Relaxed structures from a DFT study of C on O's site next to Zr on Hf's site in HfO2 (Pca21); at a 4-fold site of O

They can include metastable forms, forms that only their symmetry keeps from distorting, and reference structures, such as a clean host or a free molecule. Many lattices were held, and may come from another functional. Learned potentials proposed many of the starting structures, and made any amorphous part.

A supercell with the defect (1 C, 31 Hf, 63 O and 1 Zr atoms, charge -2), relaxed in r2SCAN:
96
Lattice="10.4922 0 0 0 5.0301 10.1176 5.2461 -10.0602 0" pbc="T T T"
Hf 5.414 -8.897 0.007
Hf 8.04 -6.2 0.014
Hf 13.29 -6.227 0.032
Hf 10.669 -3.862 0.002
Hf 5.419 -3.848 0.034
Hf 2.804 -1.174 0.007
O 6.631 -0.188 1.17
O 6.655 -5.227 1.289
O 11.911 -5.198 1.254
O 4.035 -4.826 1.273
O 9.282 -4.843 1.267
O 1.4 -0.196 1.261
O 4.016 0.231 1.254
O 9.271 0.17 1.251
O 11.21 -7.856 1.738
O 5.939 -7.913 1.831
O 8.555 -7.188 1.825
O 13.826 -7.174 1.827
O 11.18 -2.863 1.814
O 3.287 -2.167 1.79
O 8.57 -2.171 1.803
O 5.944 -2.878 1.851
Hf 5.06 -6.217 2.536
Hf 10.331 -6.218 2.531
Hf 12.947 -3.843 2.527
Hf 10.318 -1.162 2.532
Hf 2.457 1.159 2.527
Hf 7.691 -3.845 2.553
Hf 5.113 -1.122 2.558
Hf 7.642 1.096 2.575
O 6.47 -5.247 3.799
O 11.692 -5.189 3.774
O 3.838 -4.838 3.787
O 9.089 -4.832 3.789
O 1.233 -0.214 3.792
C 6.504 -0.217 3.812
O 3.781 0.159 3.79
O 9.187 0.26 3.787
O 12.403 -7.781 4.302
O 9.77 -7.19 4.304
O 9.775 -2.158 4.321
O 15.065 -7.163 4.389
O 7.203 -2.944 4.426
O 12.394 -2.869 4.352
O 4.497 -2.224 4.352
O 1.923 2.151 4.354
Hf 8.049 -6.209 5.044
Hf 10.64 -3.848 5.04
Hf 8.004 -1.117 5.028
Zr 5.456 1.116 5.033
Hf 13.289 -6.18 5.053
Hf 5.429 -3.862 5.058
Hf 2.796 -1.185 5.062
Hf 10.669 1.164 5.051
O 6.645 -5.249 6.334
O 11.881 -5.218 6.296
O 9.262 -4.84 6.312
O 14.519 -4.821 6.329
O 11.879 -0.203 6.32
O 4.008 0.166 6.341
O 9.258 0.211 6.327
O 6.66 -0.215 6.433
O 5.928 -2.881 6.905
O 11.182 -2.866 6.869
O 3.319 -2.166 6.899
O 8.568 -2.17 6.935
O 0.7 2.152 6.897
O 5.977 2.175 6.936
O 3.326 2.851 6.87
O 8.568 2.882 6.888
Hf 10.318 -6.208 7.573
Hf 15.572 -6.202 7.579
Hf 7.69 -3.856 7.585
Hf 12.939 -3.864 7.569
Hf 5.076 -1.163 7.608
Hf 10.297 -1.172 7.585
Hf 2.451 1.151 7.588
Hf 7.695 1.182 7.615
O 11.72 -5.23 8.806
O 9.09 -4.837 8.841
O 14.339 -4.828 8.845
O 11.705 -0.196 8.849
O 6.463 -5.227 8.859
O 6.458 -0.193 8.906
O 3.837 0.189 8.871
O 9.089 0.198 8.865
O 7.173 -2.876 9.427
O 12.422 -2.868 9.375
O 4.557 -2.163 9.428
O 9.793 -2.151 9.415
O 1.93 2.164 9.402
O 7.183 2.155 9.448
O 4.557 2.874 9.409
O 9.804 2.865 9.397
Hf 10.67 -3.863 10.093
Hf 8.049 3.866 10.11

A supercell with the defect (1 C, 31 Hf, 63 O and 1 Zr atoms, charge -2), relaxed in HSE06:
96
Lattice="10.4922 0 0 0 5.0301 10.1176 5.2461 -10.0602 0" pbc="T T T"
Hf 5.414 -8.893 0.015
Hf 8.04 -6.202 0.022
Hf 13.293 -6.232 0.039
Hf 10.668 -3.86 0.008
Hf 5.419 -3.844 0.043
Hf 2.804 -1.18 0.014
Hf 8.05 -1.168 0.002
O 6.646 -0.173 1.172
O 6.669 -5.215 1.293
O 11.926 -5.187 1.255
O 9.296 -4.855 1.27
O 4.049 -4.837 1.276
O 1.415 -0.185 1.265
O 4.029 0.218 1.261
O 9.287 0.156 1.254
O 11.217 -7.846 1.731
O 5.949 -7.902 1.82
O 8.564 -7.199 1.813
O 13.838 -7.183 1.813
O 5.954 -2.866 1.84
O 11.188 -2.854 1.802
O 3.295 -2.183 1.775
O 8.578 -2.181 1.795
Hf 5.059 -6.222 2.544
Hf 10.33 -6.222 2.54
Hf 12.947 -3.84 2.533
Hf 10.321 -1.167 2.539
Hf 2.46 1.162 2.534
Hf 7.69 -3.841 2.563
Hf 5.115 -1.124 2.572
Hf 7.641 1.099 2.588
O 6.456 -5.236 3.805
O 11.678 -5.177 3.776
O 3.823 -4.85 3.791
O 9.075 -4.844 3.794
O 1.224 -0.204 3.795
C 6.499 -0.207 3.818
O 3.775 0.15 3.794
O 9.18 0.25 3.792
O 7.16 -7.9 4.342
O 12.393 -7.77 4.293
O 9.761 -7.202 4.296
O 12.385 -2.857 4.339
O 4.488 -2.234 4.339
O 9.765 -2.168 4.31
O 15.056 -7.175 4.377
O 7.192 -2.934 4.415
Hf 10.639 -3.844 5.047
Hf 7.999 -1.116 5.03
Zr 5.456 1.12 5.039
Hf 8.047 -6.214 5.052
Hf 13.289 -6.186 5.061
Hf 5.428 -3.857 5.067
Hf 2.796 -1.188 5.068
Hf 10.669 1.165 5.056
O 6.658 -5.237 6.339
O 11.896 -5.205 6.298
O 9.275 -4.852 6.316
O 14.531 -4.833 6.334
O 11.891 -0.192 6.322
O 4.02 0.158 6.342
O 9.268 0.2 6.33
O 6.668 -0.202 6.437
O 5.936 -2.87 6.894
O 11.19 -2.854 6.857
O 3.328 -2.177 6.885
O 8.574 -2.18 6.924
O 0.708 2.163 6.883
O 5.986 2.187 6.92
O 3.333 2.841 6.861
O 8.577 2.872 6.877
Hf 10.318 -6.212 7.58
Hf 15.573 -6.206 7.587
Hf 7.69 -3.851 7.594
Hf 12.939 -3.86 7.577
Hf 5.077 -1.164 7.613
Hf 10.295 -1.177 7.591
Hf 2.449 1.154 7.594
Hf 7.694 1.187 7.622
O 11.705 -5.217 8.809
O 9.077 -4.848 8.846
O 14.325 -4.84 8.85
O 11.689 -0.183 8.85
O 6.449 -5.216 8.864
O 6.445 -0.182 8.91
O 3.823 0.177 8.872
O 9.075 0.187 8.868
O 7.165 -2.865 9.417
O 12.413 -2.856 9.365
O 4.549 -2.176 9.415
O 9.785 -2.161 9.404
O 1.921 2.175 9.389
O 7.174 2.167 9.436
O 4.549 2.862 9.397
O 9.795 2.853 9.385
Hf 10.67 -3.859 10.104

A supercell with the defect (1 C, 31 Hf, 63 O and 1 Zr atoms, charge -2), relaxed in PBEsol:
96
Lattice="10.4922 0 0 0 5.0301 10.1176 5.2461 -10.0602 0" pbc="T T T"
Hf 5.415 -8.897 0.006
Hf 8.041 -6.199 0.013
Hf 13.291 -6.227 0.031
Hf 10.669 -3.863 0.001
Hf 5.42 -3.849 0.032
Hf 2.805 -1.173 0.005
O 6.627 -0.191 1.175
O 6.653 -5.228 1.293
O 11.909 -5.199 1.26
O 4.033 -4.825 1.277
O 9.28 -4.842 1.273
O 1.398 -0.197 1.266
O 4.015 0.233 1.259
O 9.268 0.172 1.256
O 11.211 -7.859 1.733
O 5.94 -7.914 1.829
O 8.556 -7.187 1.824
O 13.826 -7.174 1.827
O 5.944 -2.877 1.848
O 11.181 -2.864 1.812
O 3.288 -2.163 1.79
O 8.572 -2.171 1.798
Hf 5.058 -6.217 2.535
Hf 10.331 -6.22 2.53
Hf 12.946 -3.843 2.525
Hf 10.316 -1.161 2.529
Hf 2.457 1.158 2.526
Hf 7.69 -3.845 2.552
Hf 5.11 -1.12 2.555
Hf 7.638 1.093 2.574
O 6.471 -5.248 3.804
O 11.694 -5.19 3.779
O 3.839 -4.836 3.792
O 9.091 -4.832 3.794
O 1.235 -0.216 3.797
C 6.506 -0.221 3.816
O 3.788 0.165 3.797
O 9.187 0.26 3.792
O 12.395 -7.783 4.296
O 9.771 -7.192 4.306
O 4.498 -2.22 4.35
O 9.774 -2.158 4.317
O 15.063 -7.163 4.386
O 7.202 -2.943 4.423
O 12.395 -2.87 4.35
O 1.922 2.15 4.351
Hf 8.051 -6.209 5.042
Hf 13.288 -6.181 5.049
Hf 10.641 -3.849 5.038
Hf 8.009 -1.116 5.026
Zr 5.458 1.114 5.032
Hf 10.673 1.163 5.05
Hf 5.431 -3.863 5.056
Hf 2.799 -1.184 5.06
O 6.644 -5.25 6.338
O 11.879 -5.22 6.3
O 9.261 -4.838 6.317
O 14.517 -4.819 6.334
O 11.878 -0.204 6.325
O 4.008 0.171 6.344
O 9.257 0.212 6.332
O 6.657 -0.215 6.431
O 5.928 -2.883 6.903
O 11.183 -2.867 6.867
O 3.32 -2.164 6.896
O 8.567 -2.167 6.933
O 0.7 2.15 6.895
O 5.977 2.172 6.928
O 3.325 2.853 6.87
O 8.568 2.883 6.884
Hf 10.316 -6.209 7.57
Hf 15.57 -6.201 7.577
Hf 7.688 -3.857 7.583
Hf 12.938 -3.865 7.565
Hf 5.075 -1.162 7.605
Hf 10.297 -1.172 7.584
Hf 2.45 1.15 7.587
Hf 7.694 1.181 7.612
O 11.721 -5.232 8.81
O 9.091 -4.836 8.845
O 14.341 -4.826 8.85
O 6.464 -5.229 8.864
O 6.46 -0.195 8.907
O 11.706 -0.197 8.855
O 3.838 0.19 8.876
O 9.09 0.2 8.87
O 7.173 -2.878 9.426
O 12.422 -2.87 9.372
O 4.557 -2.162 9.426
O 9.793 -2.149 9.413
O 1.93 2.162 9.401
O 7.181 2.153 9.444
O 4.557 2.875 9.406
O 9.803 2.867 9.393
Hf 10.671 -3.864 10.089
Hf 8.05 3.867 10.107

A supercell with the defect (1 C, 31 Hf, 63 O and 1 Zr atoms, charge -2), relaxed in RPBE:
96
Lattice="10.4922 0 0 0 5.0301 10.1176 5.2461 -10.0602 0" pbc="T T T"
Hf 8.042 -6.198 0.002
Hf 13.289 -6.224 0.023
Hf 5.42 -3.853 0.021
O 6.611 -0.21 1.166
O 4 0.249 1.246
O 9.25 0.189 1.244
O 6.636 -5.244 1.279
O 11.892 -5.214 1.251
O 4.015 -4.81 1.264
O 9.262 -4.825 1.261
O 1.382 -0.211 1.255
O 11.195 -7.875 1.751
O 8.538 -7.168 1.845
O 13.806 -7.156 1.849
O 11.164 -2.881 1.833
O 8.555 -2.153 1.817
O 3.273 -2.142 1.816
O 5.922 -7.931 1.851
O 5.926 -2.898 1.868
Hf 5.057 -6.214 2.525
Hf 10.33 -6.216 2.521
Hf 7.689 -3.849 2.54
Hf 12.947 -3.843 2.517
Hf 10.314 -1.158 2.521
Hf 5.115 -1.117 2.547
Hf 2.456 1.157 2.517
Hf 7.639 1.091 2.564
O 6.488 -5.262 3.79
O 11.712 -5.207 3.77
O 3.856 -4.819 3.78
O 9.107 -4.818 3.781
O 1.248 -0.229 3.786
C 6.512 -0.228 3.803
O 3.801 0.18 3.786
O 9.196 0.275 3.778
O 12.415 -7.807 4.324
O 9.791 -7.178 4.324
O 9.793 -2.139 4.338
O 15.08 -7.144 4.409
O 7.22 -2.958 4.442
O 12.413 -2.888 4.373
O 4.515 -2.202 4.375
O 1.939 2.134 4.373
Hf 8.054 -6.207 5.033
Hf 13.288 -6.177 5.04
Hf 5.431 -3.866 5.047
Hf 10.641 -3.85 5.03
Hf 8.004 -1.116 5.017
Zr 5.461 1.107 5.017
Hf 10.672 1.164 5.044
Hf 2.8 -1.179 5.051
O 6.63 -5.265 6.325
O 11.863 -5.235 6.29
O 9.246 -4.823 6.306
O 14.502 -4.804 6.321
O 11.864 -0.218 6.315
O 3.997 0.186 6.331
O 9.242 0.228 6.32
O 6.643 -0.228 6.414
O 5.912 -2.901 6.924
O 11.165 -2.885 6.889
O 3.302 -2.144 6.919
O 0.684 2.132 6.919
O 5.957 2.151 6.947
O 3.309 2.871 6.89
O 8.55 2.902 6.906
O 8.55 -2.148 6.956
Hf 10.318 -6.208 7.561
Hf 15.571 -6.199 7.568
Hf 7.689 -3.86 7.574
Hf 12.937 -3.867 7.557
Hf 5.074 -1.161 7.596
Hf 10.297 -1.167 7.575
Hf 2.452 1.149 7.579
Hf 7.693 1.178 7.601
O 11.739 -5.249 8.8
O 9.108 -4.822 8.833
O 14.358 -4.811 8.837
O 11.724 -0.214 8.846
O 6.482 -5.244 8.852
O 6.476 -0.209 8.892
O 3.855 0.205 8.864
O 9.107 0.215 8.857
O 7.19 -2.896 9.447
O 12.439 -2.889 9.393
O 4.574 -2.142 9.449
O 9.81 -2.132 9.433
O 1.948 2.144 9.423
O 4.573 2.892 9.426
O 9.82 2.886 9.415
O 7.199 2.134 9.464
Hf 5.415 -3.87 10.114
Hf 10.671 -3.866 10.08
Hf 10.67 1.166 10.11
Hf 2.806 3.859 10.116
Hf 8.05 3.869 10.096
